Calculated properties

At the r²SCAN+U+rVV10 level, Rb2AgCuCl6 [I4/mmm] shows a net magnetic moment of 0.0 μB per atom.
At the r2SCAN meta-GGA level, YFe3Co2 [P6/mmm] shows a net magnetic moment of 1.8 μB per atom.
At the r2SCAN meta-GGA level, Pd12Ag3Ge [P4/mmm] shows a net magnetic moment of 0.0 μB per atom.
At the r2SCAN meta-GGA level, Sc8O2N [P-3m1] shows a net magnetic moment of 0.0 μB per atom.
According to r²SCAN+U+rVV10, Rb3LiCo2Br8 [P-3m1] has a net magnetic moment of 0.0 μB per atom.
According to r2SCAN meta-GGA, SrScSi [P4/nmm] has a net magnetic moment of 0.0 μB per atom.
At the r²SCAN+U level, BiNiNpO6 [P-31c] shows a net magnetic moment of 0.0 μB per atom.
According to r2SCAN meta-GGA, Ti5PdZn4 [Pmmm] has a net magnetic moment of 0.0 μB per atom.
At the r2SCAN meta-GGA level, LaCoAuGe2 [I-4m2] shows a net magnetic moment of 0.3 μB per atom.
At the r²SCAN+rVV10 level, NiTe [P4/nmm] shows a net magnetic moment of 0.0 μB per atom.
At the r2SCAN meta-GGA level, NiCo8S8 [Fm-3m] shows a net magnetic moment of 0.0 μB per atom.
According to r2SCAN meta-GGA, TiRhPdSn [I-4m2] has a net magnetic moment of 0.2 μB per atom.
According to r2SCAN meta-GGA, K3Cu2O4 [Cmcm] has a net magnetic moment of 0.0 μB per atom.
According to r²SCAN+U, Fe4O4(AsO4)3 [P-43m] has a net magnetic moment of 0.0 μB per atom.
According to r2SCAN meta-GGA, Co2Si3 [P-4c2] has a net magnetic moment of 0.2 μB per atom.
According to r2SCAN meta-GGA, FeMo6Se8 [P1] has a net magnetic moment of 0.0 μB per atom.
At the r²SCAN+U level, RbCr(C2O4)2·2H2O [C2/m] shows a net magnetic moment of 0.1 μB per atom.
At the r²SCAN+U level, BaCr(AsO4)2 [C2/m] shows a net magnetic moment of 0.0 μB per atom.
As measured, NiFeCrO4 (Fd-3m) has a saturation moment per atom of 0.11 μB (per formula unit, saturation at 0 K, magnetization). At the r²SCAN+U level, NiFeCrO4 [P2_1] shows a net magnetic moment of 0.4 μB per atom.
According to r2SCAN meta-GGA, BaMg3Cu [Pm-3m] has a net magnetic moment of 0.2 μB per atom.
According to r2SCAN meta-GGA, VRu2Ir [Amm2] has a net magnetic moment of 0.1 μB per atom.
According to r2SCAN meta-GGA, MoMn2PtN [P4/mmm] has a net magnetic moment of 0.0 μB per atom.
At the r2SCAN meta-GGA level, Ag7ZnF12 [R-3] shows a net magnetic moment of 0.1 μB per atom.
According to r2SCAN meta-GGA, Co5Ge3 [C2/c] has a net magnetic moment of 0.0 μB per atom.
At the r²SCAN+U level, K2ScU3O11 [C2/c] shows a net magnetic moment of 0.0 μB per atom.
At the r²SCAN+rVV10 level, CsMn4S8 [R-3m] shows a net magnetic moment of 0.4 μB per atom.
At the r²SCAN+rVV10 level, CsUSe2 [P63/mmc] shows a net magnetic moment of 0.8 μB per atom.
At the r²SCAN+rVV10 level, TlCeTe2 [R-3m] shows a net magnetic moment of 0.0 μB per atom.
According to r2SCAN meta-GGA, Y4NiGa [P2_1/m] has a net magnetic moment of 0.0 μB per atom.
According to r²SCAN+U, Tl2ZnFeF6 [Immm] has a net magnetic moment of 0.0 μB per atom.
At the r2SCAN meta-GGA level, Ca3CuIrO6 [C2/c] shows a net magnetic moment of 0.0 μB per atom.
At the r2SCAN meta-GGA level, V2CoB2 [P4/mbm] shows a net magnetic moment of 0.5 μB per atom.